First-principles data

1. GeO<sub>5</sub>W (Cc): r2SCAN+rVV10 average volume per atom 10.9 Å³ per atom
2. AlBO<sub>5</sub>V (Cc): r2SCAN+U formation energy -2.79 eV per atom
3. BeH<sub>4</sub>Li<sub>4</sub>Rh (P4mm): r²SCAN shear modulus G 58 GPa, Young modulus 132 GPa
4. Ge<sub>2</sub>P<sub>2</sub>Zn (P1): r2SCAN+rVV10 crystallographic density D<sub>x</sub> 4.45 g/cm^3, E<sub>compound</sub> − E<sub>competing</sub> phases 17 meV atom⁻¹, cohesive energy (E<sub>coh</sub>) 3.59 eV per atom